Task: estimate the harmonic transition-state theory on optB88-vdW//rev-vdW-DF2 result for the reaction Ir(acac)3* → Ir(CH3C(O)CC(CH3)O)(acac)2* + H* on Ir(111) precovered with 23.6 B per nm² (1.61 nm² cell, acac: acetylacetonate) (remark: the same calculation in rev-vdW-DF2 missed its lab check on clean surfaces' barriers; the search may have missed a lower arrangement of the layer).
Answer: log10 of the forward rate constant in s⁻¹ (200 °C) -3.1, log10 of the forward rate constant in s⁻¹ (300 °C) -0.3, log10 of the forward rate constant in s⁻¹ (400 °C) 1.7 and log10 of the reaction probability per collision from the gas (300 °C) -4.9

Q: What does harmonic transition-state theory on r²SCAN+rVV10//rev-vdW-DF2 give for the formation of CH3C(CH3)CH3* and NH2* from (CH3)3CNH2* on the Mo/N-terminated (001) facet of β-phase Mo2N (remark: the same calculation in rev-vdW-DF2 missed its lab check on barriers)?
A: The log10 of the forward rate constant in s⁻¹ (200 °C) is 0.1, the log10 of the forward rate constant in s⁻¹ (300 °C) is 2.4, the log10 of the forward rate constant in s⁻¹ (400 °C) is 4.0, the log10 of the backward rate constant in s⁻¹ (300 °C, per site at unit coverages) is -2.0 and the log10 of the reaction probability per collision from the gas (300 °C) is -0.4.

Task: estimate the harmonic transition-state theory on r²SCAN+rVV10//rev-vdW-DF2 result for the reaction Mo(CH2CHCH2)Cp(CO)2* → Mo(CH2CHCH2)Cp(CO)* + CO* on Mo(110) precovered with 4.6 H per nm² (1.75 nm² cell) (remark: the same calculation in rev-vdW-DF2 missed its lab check on clean surfaces' barriers; a bond is so stretched that an adsorbate may be little more than its pieces; an adsorbed state may be short-lived; may be too fast, as any rise to the separated fragments isn't counted).
Answer: log10 of the forward rate constant in s⁻¹ (200 °C) 8.9, log10 of the forward rate constant in s⁻¹ (300 °C) 9.5 and log10 of the forward rate constant in s⁻¹ (400 °C) 9.9

Q: What does harmonic transition-state theory on r²SCAN+rVV10//rev-vdW-DF2 give for the reaction PhEt* → cyclo[C(CHCH3)CHCHCHCHCH]* + H* on Ru(0001) (PhEt: ethylbenzene) (remark: the same calculation in rev-vdW-DF2 missed its lab check on barriers)?
A: The log10 of the forward rate constant in s⁻¹ (200 °C) is 12.1, the log10 of the forward rate constant in s⁻¹ (300 °C) is 12.2, the log10 of the forward rate constant in s⁻¹ (400 °C) is 12.3, the log10 of the backward rate constant in s⁻¹ (300 °C, per site at unit coverages) is 5.8 and the log10 of the reaction probability per collision from the gas (300 °C) is 0.0.

Task: estimate the harmonic transition-state theory on rev-vdW-DF2 result for the loss of one I atom from adsorbed CH3I to the Rh(111) surface, leaving CH3* and I* (remark: this method missed its lab check on barriers).
Answer: log10 of the forward rate constant in s⁻¹ (200 °C) 8.7, log10 of the forward rate constant in s⁻¹ (300 °C) 9.3, log10 of the forward rate constant in s⁻¹ (400 °C) 9.8, log10 of the backward rate constant in s⁻¹ (300 °C, per site at unit coverages) -2.5 and log10 of the reaction probability per collision from the gas (300 °C) 0.0

Task: estimate the harmonic transition-state theory on optB88-vdW//rev-vdW-DF2 result for the elementary step CH3OH* → CH2OH* + H* at the Co/Si-terminated (110) surface of CoSi2 (remark: the same calculation in rev-vdW-DF2 missed its lab check on barriers).
Answer: log10 of the forward rate constant in s⁻¹ (200 °C) -0.1, log10 of the forward rate constant in s⁻¹ (300 °C) 2.0, log10 of the forward rate constant in s⁻¹ (400 °C) 3.4, log10 of the backward rate constant in s⁻¹ (300 °C, per site at unit coverages) 3.0 and log10 of the reaction probability per collision from the gas (300 °C) -8.4

Q: What does harmonic transition-state theory on optB88-vdW//rev-vdW-DF2 give for the surface reaction HCO(a) → CH(a) + O(a) on the N termination of ε-TaN(10-11) (remark: the same calculation in rev-vdW-DF2 missed its lab check on barriers)?
A: The log10 of the forward rate constant in s⁻¹ (200 °C) is 1.8, the log10 of the forward rate constant in s⁻¹ (300 °C) is 3.8, the log10 of the forward rate constant in s⁻¹ (400 °C) is 5.2 and the log10 of the backward rate constant in s⁻¹ (300 °C, per site at unit coverages) is -10.2.

Q: What does harmonic transition-state theory on RPBE//rev-vdW-DF2 give for the CH3CC_ads → CH2CC_ads + H_ads step on the Ru/Si-terminated surface of CsCl-type RuSi(110)?
A: The log10 of the forward rate constant in s⁻¹ (200 °C) is -1.3, the log10 of the forward rate constant in s⁻¹ (300 °C) is 1.1, the log10 of the forward rate constant in s⁻¹ (400 °C) is 2.7 and the log10 of the backward rate constant in s⁻¹ (300 °C, per site at unit coverages) is 4.9.

Q: What does harmonic transition-state theory on rev-vdW-DF2 give for the reaction Ti(NH2)CpCl3* → Ti(HCl)Cp(NH)Cl2* on N/Ti-terminated TiN(100) (remark: this method missed its lab check on barriers; no saddle, and the path may rise further; a reactant or product has no intact minimum)?
A: The log10 of the forward rate constant in s⁻¹ (200 °C) is -9.4, the log10 of the forward rate constant in s⁻¹ (300 °C) is -5.3 and the log10 of the forward rate constant in s⁻¹ (400 °C) is -2.4.

Q: What does harmonic transition-state theory on RPBE//rev-vdW-DF2 give for the reaction cyclo[CH(SiH)CHCHCHCH]* → cyclo[CH(Si)CHCHCHCH]* + H* on Ni/Si-terminated NiSi(010) (axes b < a < c)?
A: The log10 of the forward rate constant in s⁻¹ (200 °C) is 7.3, the log10 of the forward rate constant in s⁻¹ (300 °C) is 8.4 and the log10 of the forward rate constant in s⁻¹ (400 °C) is 9.1.

Task: estimate the harmonic transition-state theory on optB88-vdW//rev-vdW-DF2 result for the reaction Al(Me-amd)Cl2* → AlCl2* + Me-amd* on Al/Rh-terminated RhAl(110) (Me-amd: N,N'-dimethylacetamidinate) (remark: the same calculation in rev-vdW-DF2 missed its lab check on barriers).
Answer: log10 of the forward rate constant in s⁻¹ (200 °C) 11.8, log10 of the forward rate constant in s⁻¹ (300 °C) 12.1, log10 of the forward rate constant in s⁻¹ (400 °C) 12.2 and log10 of the reaction probability per collision from the gas (300 °C) 0.0

Task: estimate the harmonic transition-state theory on optB88-vdW//rev-vdW-DF2 result for formation of cyclo[CH2CH2CHCHCH]* and H* from cyclo[CH2CH2CH2CHCH]* on the CoAl(110) facet with Al/Co termination (remark: the same calculation in rev-vdW-DF2 missed its lab check on barriers).
Answer: log10 of the forward rate constant in s⁻¹ (200 °C) 8.5, log10 of the forward rate constant in s⁻¹ (300 °C) 9.3, log10 of the forward rate constant in s⁻¹ (400 °C) 10.0, log10 of the backward rate constant in s⁻¹ (300 °C, per site at unit coverages) 6.6 and log10 of the reaction probability per collision from the gas (300 °C) 0.0

Task: estimate the harmonic transition-state theory on optB88-vdW//rev-vdW-DF2 result for the reaction CH3CHCH2* → CH3CHCH* + H* on Al-terminated γ-TiAl(110) (remark: the same calculation in rev-vdW-DF2 missed its lab check on barriers).
Answer: log10 of the forward rate constant in s⁻¹ (200 °C) 6.4, log10 of the forward rate constant in s⁻¹ (300 °C) 7.2, log10 of the forward rate constant in s⁻¹ (400 °C) 7.8, log10 of the backward rate constant in s⁻¹ (300 °C, per site at unit coverages) 3.6 and log10 of the reaction probability per collision from the gas (300 °C) -5.0

Task: estimate the harmonic transition-state theory on r²SCAN+rVV10//rev-vdW-DF2 result for the elementary step Ti(CH3)Cl3(ads) + H(ads) → TiCl3(ads) + CH4(ads) on C54-TiSi2(111) with Si termination (remark: the same calculation in rev-vdW-DF2 missed its lab check on barriers).
Answer: log10 of the forward rate constant in s⁻¹ (200 °C, per site at unit coverages) 4.3, log10 of the forward rate constant in s⁻¹ (300 °C, per site at unit coverages) 5.8, log10 of the forward rate constant in s⁻¹ (400 °C, per site at unit coverages) 7.0 and log10 of the backward rate constant in s⁻¹ (300 °C, per site at unit coverages) -1.0

Q: What does harmonic transition-state theory on r²SCAN+rVV10//rev-vdW-DF2 give for *CH3NH → *CH3N + *H on Al3Ta(110) (Al-terminated) (remark: the same calculation in rev-vdW-DF2 missed its lab check on barriers)?
A: The log10 of the forward rate constant in s⁻¹ (200 °C) is -0.3, the log10 of the forward rate constant in s⁻¹ (300 °C) is 2.2, the log10 of the forward rate constant in s⁻¹ (400 °C) is 3.9 and the log10 of the backward rate constant in s⁻¹ (300 °C, per site at unit coverages) is 4.9.

Task: estimate the harmonic transition-state theory on r²SCAN+rVV10//rev-vdW-DF2 result for the elementary step SiHCH3* → SiCH3* + H* on the Si-terminated (011) surface of IrSi (axes b < a < c) (remark: the same calculation in rev-vdW-DF2 missed its lab check on barriers; the saddle has no imaginary mode on a rigid slab).
Answer: log10 of the forward rate constant in s⁻¹ (200 °C) 7.3, log10 of the forward rate constant in s⁻¹ (300 °C) 8.2, log10 of the forward rate constant in s⁻¹ (400 °C) 8.9 and log10 of the backward rate constant in s⁻¹ (300 °C, per site at unit coverages) 7.1